Simulation summary

compound & system & method & remark & result \\
\hline
film of HfO2 on SiO2-covered Si(110) & O atom (bonded to 4 Hf at 2.03 to 2.77 Å; 2.6 Å from the defect's centre; 1.1 Å into the amorphous HfO2 from the SiO2/HfO2 interface nearest the channel's upper face) at an O vacancy (charge 0; 1.5 Å into the amorphous HfO2 from the SiO2/HfO2 interface nearest the channel's upper face) in a stack & PBEsol ΔSCF on HSE06 geometries & atoms' shifts narrowly missed their lab check; one small model of the interface & ΔBE (O 1s, same atom, with defect minus without) 0.10 eV; O 1s binding-energy shift excluding final-state screening, vs. the same atom with no defect 0.23 eV; final-state term of ΔEB(O 1s) relative to the same atom in the defect-free model -0.13 eV \\
amorphous phase of In-Ga-Zn-O with 3:2:1 cation stoichiometry & O atom (neighbours Ga at 1.91 Å (which has 3 O), In at 2.20 Å (6 O), In at 2.25 Å (6 O), In at 2.27 Å (6 O); 2.53 Å from the defect) at an O vacancy with one H 2.0 Å away (charge -1; as H on metal; the missing O was bonded to 3 In and 1 Ga; the metals nearest to the vacant site are Ga at 1.8 Å, In at 1.8 Å, In at 2.2 Å, In at 2.4 Å and Ga at 3.8 Å) & HSE06 ΔSCF on r2SCAN geometries & not checked against measurements; a learned potential made the glass; it may ionize in a larger cell; metals trap two of the electrons, and in HSE06 such forms are almost never as stable as charge +1; without the cell's charged background, about 0.2 eV higher per unit of positive charge & O 1s core-level shift (CLS) from the mean O binding energy in the pristine film -0.16 eV \\
bixbyite yttrium(III) oxide & Ge-Hf pair (Ge_Y–Hf_Y), charge -2, on the Y site with 6 O at 2.28 Å and the Y site with 6 O at 2.25 to 2.33 Å, atom: O with 1 Hf at 1.97 Å and 2 Y at 2.20 to 2.31 Å, 2.0 Å from the defect & HSE06 ΔSCF on r2SCAN geometries & such values missed their lab check & O 1s core-level shift (CLS) referenced to the ideal bulk crystal -1.00 eV \\
amorphous phase of In-Ga-Zn-O with 5:1:6 cation stoichiometry & O atom (neighbours Ga at 1.82 Å (which has 4 O), In at 2.07 Å (5 O), In at 2.13 Å (5 O); 3.49 Å from the defect) at an O vacancy holding one H (charge +1; as H on metal; the missing O was bonded to 2 In and 2 Zn; nearest metals Zn at 1.7 Å, In at 2.0 Å, In at 2.6 Å, Zn at 2.8 Å and Zn at 3.0 Å) & LAK ΔSCF on r2SCAN geometries & not checked against measurements; a learned potential made the glass; without the cell's charged background, about 0.2 eV higher per unit of positive charge & O 1s core-level shift (CLS) from the mean O binding energy in the pristine film 0.37 eV \\
monoclinic HfO2(010) between Mo(110) electrodes & O atom (bonded to 2 Hf at 2.08 to 2.10 Å and 2 Mo at 2.15 to 2.23 Å; 2.9 Å from the defect's centre; 1.8 Å into the monoclinic HfO2(010) from the electrode's outer plane) at N on O's site (1.4 Å outside the electrode's outer plane) in a stack & LAK ΔSCF on r2SCAN geometries & atoms' shifts narrowly missed their lab check; one small model of the interface & ΔBE (O 1s, same atom, with defect minus without) 0.10 eV \\
bare Cu(111) surface & O atom (bonded to S) of intact adsorbed MeSO3H, surface coverage 1.14 nm⁻² & RPBE ΔSCF on r2SCAN+rVV10 geometries & not checked against measurements & core-level O 1s binding-energy shift (relative to O bonded to S in gaseous MeSO3H, 1.43 Å from its heavy neighbour, after adding the adsorbate-free surface's work function) -1.53 eV \\
amorphous In-Zn oxide (In:Zn = 1:1) & O atom (of a hydroxyl; neighbours Zn at 1.99 Å (which has 4 O), Zn at 2.02 Å (5 O), Zn at 2.08 Å (4 O); H at 0.985 Å; 0.99 Å from the defect) at interstitial H (charge -1; as a hydroxyl; nearest metals In at 2.2 Å, Zn at 2.3 Å, Zn at 2.3 Å, Zn at 2.5 Å and Zn at 2.8 Å) & HSE06 ΔSCF on r2SCAN geometries & a learned potential made the glass; it may ionize in a larger cell; metals trap two of the electrons, and in HSE06 such forms are almost never as stable as charge +1; without the cell's charged background, about 0.2 eV higher per unit of positive charge & O 1s core-level shift (CLS) from the mean O binding energy in the pristine film 1.53 eV \\
gaseous hydrogen peroxide (H2O2) & O atom (bonded to H and O; one of 2 alike), free molecule & all-electron r2SCAN ΔSCF on r2SCAN+rVV10 geometries & - & XPS chemical shift of O 1s vs. O bonded to 2 H in H2O(g) 0.96 eV \\
amorphous indium-gallium oxide (2:1 In:Ga) & O atom (of a hydroxyl; neighbours In at 2.15 Å (which has 5 O), In at 2.38 Å (4 O); H at 0.968 Å; 0.97 Å from the defect) at interstitial H (charge -1; as a hydroxyl; nearest metals In at 2.8 Å, In at 2.8 Å, In at 3.0 Å, In at 3.0 Å and In at 3.2 Å) & HSE06 ΔSCF on r2SCAN geometries & a learned potential made the glass; metals trap two of the electrons, and in HSE06 such forms are almost never as stable as charge +1; includes a lasting rearrangement of the glass; without the cell's charged background, about 0.2 eV higher per unit of positive charge & O 1s core-level shift (CLS) from the mean O binding energy in the pristine film 0.49 eV \\
4H-SiC substrate with its polar faces covered by nitrided SiO2 & O atom (bonded to 2 Si at 1.63 Å with an angle of 122°; 4.3 Å from the defect's centre; 3.1 Å into the amorphous SiO2 from the interface at the Si face (0001) of 4H-SiC) at an O vacancy (charge 0; 5.4 Å into the amorphous SiO2 from the interface at the C face (000-1) of 4H-SiC) in a stack & PBEsol ΔSCF on HSE06 geometries & atoms' shifts narrowly missed their lab check; one small model of the interface & ΔBE (O 1s, same atom, with defect minus without) -0.06 eV; O 1s binding-energy shift excluding final-state screening, vs. the same atom with no defect -0.04 eV; final-state term of ΔEB(O 1s) relative to the same atom in the defect-free model -0.02 eV \\
Al2O3 on (0001)-oriented SiC (4H polytype) & O atom (bonded to 4 Al at 1.88 to 2.02 Å; 4.5 Å from the defect's centre; 2.8 Å into the amorphous Al2O3 from the interface at the Si face (0001) of 4H-SiC) at interstitial H (charge +1; 1.2 Å into the amorphous Al2O3 from the interface at the Si face (0001) of 4H-SiC) in a stack & r2SCAN ΔSCF on HSE06 geometries & atoms' shifts narrowly missed their lab check; one small model of the interface & ΔBE (O 1s, same atom, with defect minus without) 0.28 eV \\
amorphous gallium-zinc oxide (1:1 Ga:Zn) & O atom (of a hydroxyl; neighbours Ga at 1.93 Å (which has 5 O), Zn at 2.02 Å (5 O), Zn at 2.14 Å (4 O); H at 0.983 Å; 0.98 Å from the defect) at interstitial H (charge +1; as a hydroxyl; nearest metals Zn at 2.3 Å, Ga at 2.6 Å, Ga at 2.6 Å, Zn at 2.6 Å and Zn at 2.7 Å) & LAK ΔSCF on r2SCAN geometries & a learned potential made the glass; without the cell's charged background, about 0.2 eV higher per unit of positive charge & O 1s core-level shift (CLS) from the mean O binding energy in the pristine film 1.26 eV \\